First-principles data

With rev-vdW-DF2, we obtain for the reaction Co(CH2CHCH2)(CO)3* + O* → Co(CH2CHCH)(CO)3* + OH* on the Co(0001) surface (remark: this method puts whole depositions too far uphill; a ligand is bound by another atom than usual) a reaction energy with each species adsorbed separately of -0.11 eV.
With optB88-vdW//rev-vdW-DF2, we obtain for the CH3C(CH2)OH* → CH3C(CH)OH* + H* step on a η2-CuAl(001) slab with Al/Cu termination, Miller indices referred to axes b < c < a (remark: the same calculation in rev-vdW-DF2 missed its lab check) an activation energy (Ea) relative to the adsorbed reactant state of 1.58 eV and a transition-state energy relative to the gas-phase reactant of -0.28 eV.
With r²SCAN+rVV10, we obtain for a single Na adatom on free-standing pristine graphene under 2% biaxial tensile strain (at the highest point of the minimum-energy path through the sheet) an atom-to-midplane distance of the sheet of 0.15 Å, a Bader charge on the Na atom of 0.81 e, an atomic moment of sodium by Hirshfeld analysis of 0.05 μB, a net magnetic moment (spin) of 1 μB, a r_min(Na–C) of 2.08 Å and a ΔE_def(sheet) of 13.39 eV.
With r²SCAN+rVV10, we obtain for the reaction O-AlMeCl* + H2O2 → O-AlCl(OOH)* + CH4 (co-reactant's ligand exchange; following O-H* + AlMe2Cl → O-AlMeCl* + CH4; the grafted Al is bonded to one O and one OH of the surface) on α-cristobalite SiO2(101) with 4.9 single silanols per nm² (1.63 nm² cell) an Al–O interatomic distance for the new bond in the product structure of 1.77 Å and a H–O interatomic distance for the new bond in the product structure of 0.98 Å.
With HSE06 on r²SCAN geometries, we obtain for a Ga atom (bonded to 4 O; 3.37 Å from the defect) at interstitial H (charge +1; as a hydroxyl; nearest metals Ga at 2.4 Å, Ga at 2.4 Å, Ga at 2.6 Å, Ga at 2.7 Å and Ga at 3.4 Å) in am-Ga2O3 (remark: such values missed their lab check; a learned potential made the glass) a ⁷¹Ga NMR quadrupolar coupling parameter C_Q of 21.6 MHz.
Calculations on a bilayer of BiTeBr (Te-Bi-Br from the bottom) on BiTeBr (Br-Bi-Te from the bottom) sliding from AcB CaB to AcB AbC stacking (stacking listed bottom to top, anions in uppercase) with r²SCAN+rVV10 (remark: not checked against measurements) yield an in-plane lattice constant held at the single-layer value of 4.276 Å, a magnitude of the electrostatic potential difference between the vacua on either side of a lone BiTeBr layer on this lattice of 0.798 V, a change in the vacuum-to-vacuum electric potential difference, top minus bottom of 66.0 mV, a switchable 2D polarization (half the absolute change in out-of-plane dipole moment per unit area) of 0.292 pC/m, an interlayer binding energy Eb of 15.03 meV/Å^2 and an activation energy for interlayer sliding of 22.35 meV per unit cell.
With HSE06 + one-dimensional multiphonon theory, we obtain for the hydrogen–gallium complex (H_{i}–Ga_{Al}) in sapphire (Al2O3) (total magnetization (μB): 0 for q = +1, 1 for q = 0, metastable minimum for q = 0) (remark: one charge is never the lowest (negative U); from an extrapolated curve; near or past the s-wave limit, so it only shows fast capture; such values missed their lab check badly, and real capture can be far faster) a direct multiphonon-emission cross section for conduction-band electron capture at 300 K, q = +1 of 5.6e-13 cm², a direct multiphonon-emission cross section for conduction-band electron capture at 150 K, q = +1 of 9.7e-13 cm², a direct multiphonon-emission cross section for conduction-band electron capture at 450 K, q = +1 of 4.4e-13 cm², an electron capture coefficient Cn at 300 K by direct multiphonon capture, initial charge state +1 of 1.1e-05 cm³/s and an activation energy of the electron capture cross-section near 300 K, charge state +1 of -0.02 eV.
Calculations on the yttrium–hafnium complex (YAl–HfAl) in w-AlN (charge 0, spin 1/2, about C1 symmetry, nucleus: Al with 4 N at 1.87 to 1.89 Å, 3.18 Å from the atom with the most spin) with r²SCAN on HSE06 geometries (remark: the isotropic part lacks core polarization) yield an isotropic component of the aluminum-27 hyperfine interaction of 23.8 MHz and a ²⁷Al dipolar hyperfine coupling b (A∥ = a_iso + 2b) of 1.01 MHz.
With transition-state theory with Eckart tunneling on ωB97M-V//ωB97X-D3(BJ), we obtain for the gas-phase protolysis SiH(N(CH3)2)3 + N2H4 → Si(N(CH3)2)3(NHNH2) + H2 (remark: this method missed its lab check on rates) a log10(k∞/cm³ molecule⁻¹ s⁻¹) at 100 °C of -35.8, a log10(k∞/cm³ molecule⁻¹ s⁻¹) at 200 °C of -31.5, a log10(k∞/cm³ molecule⁻¹ s⁻¹) at 300 °C of -28.7 and a log10(k∞/cm³ molecule⁻¹ s⁻¹) at 400 °C of -26.6.
Calculations on the aqueous cleavage of the Si-Si bond of Si(OH)3-SiH2SiH3 (a cluster model of silicon) by HF2⁻ (3 further explicit waters, etchant at 1 mol/L, associative path) with B3LYP-D4/C-PCM (remark: this method missed its lab check) yield a Gibbs free energy increase at 25 °C between the two points that define the ωB97M-V barrier of 52.1 kJ/mol.
With LDA, we obtain for aluminum-substituted ZrO2 in the ferroelectric o-phase (Pca21) with a cation doping level of 6.25%, a compensating vacancy concentration of 1.56% of O sites and sequential dopant filling of adjacent (001) cation layers (σ = 0, Zr30Al2O63 supercell) a ⟨ε^S⟩, static relative permittivity of 24.7, a static dielectric tensor component ε11 at fixed strain, with 1 along the long axis a of 20.8, an εb at fixed strain (static) of 26.3 and a static dielectric tensor component ε33 at fixed strain, with 3 along the polar axis c of 26.9.
With r2SCAN, we obtain for an O atom (bonded to 2 Ga and 1 Zn; 3.02 Å from the defect) at interstitial H (charge -1; as a hydroxyl; nearest metals Zn at 2.4 Å, Ga at 2.5 Å, Ga at 2.6 Å, Zn at 2.6 Å and Ga at 2.9 Å) in amorphous Ga-Zn mixed oxide with a molar Ga-to-Zn ratio of 1:1 (remark: such values missed their lab check; a learned potential made the glass; metals trap two of the electrons) a ¹⁷O quadrupole coupling constant (C_Q) of 4.52 MHz and an asymmetry ηQ of the quadrupole coupling tensor of 0.16.
With RPBE//r²SCAN+rVV10, we obtain for the reaction BH3(g) + Cl* → BH2* + HCl(g) (exchange with a surface group; the two bonds swap partners) at a surface Ge atom on chlorine-terminated Ge(110) surface (1.36 nm² surface cell) (remark: not checked against measurements; includes the strain of a crowded layer) an adsorption energy before reaction, E(adsorbed) − E(separated) of 0.08 eV and a ΔE_rxn from the separated reactants to the separated products of -0.39 eV.
Calculations on the reaction Al* + NH3(g) → Al(NH3)* at a top Al atom (originally bonded to 5 F) on amorphous AlF3 (a-AlF3) (1.39 nm² surface cell) with r²SCAN+rVV10 (remark: not checked against measurements; a state may be metastable; one site of one small amorphous model) yield an energy change on ligand uptake of -1.33 eV.
With RPBE on rescaled r²SCAN geometries, we obtain for a free-standing 2.1 nm diameter [100] nanowire of PtAl in P213 (116 atoms per repeat, as Al58Pt58) (remark: not checked against measurements) an E − E_bulk per atom at 0 K of 0.258 eV/atom and a surface excess energy based on nominal area at 0 K of 1.45 J/m².
With r²SCAN+rVV10, we obtain for the removal of one surface atom as SiO(g) on O/4H-SiC(11-20) at 29.8 O per nm², starting from the bare surface (1.07 nm² surface cell) (remark: not checked against measurements; a rebuilt layer, which a real surface needn't reach; an upper bound) a ΔE_removal at the most favorable site found, with any ligands drawn from the surface of 6.17 eV.